Calculated properties

crystal & space group & method & mean atomic volume [A^3/atom] \\
\hline
Co2SiSn2 & P-3m1 & DFT (PBEsol) & 16.9 \\